When triclinic CsTbBr4 (010) (P-1) (against: Si) is calculated with band alignment (HSE06, as a correction to r2SCAN+rVV10) (remark: about 0.6 eV less on a face of like energy), the HSE06 limiting injection barrier from Si is 1.83 eV. When trigonal CaSnF6 (10-10) (P-31c) is calculated with band alignment (HSE06, as a correction to r2SCAN+rVV10), the HSE06 limiting injection barrier from Si is 1.15 eV, the HSE06 valence band offset E_v(Si) − E_v(material) for the most stable surface is 5.79 eV and the electron barrier height Φ_e from Si at the most stable surface calculated with HSE06 is 1.15 eV. When the (001) surface of GaVI2Br (Pnma) is calculated with band alignment (HSE06, as a correction to r2SCAN+rVV10), the HSE06 limiting injection barrier from Si is 0.06 eV, the HSE06 valence band offset E_v(Si) − E_v(material) for the most stable surface is 0.06 eV and the electron barrier height Φ_e from Si at the most stable surface calculated with HSE06 is 1.29 eV.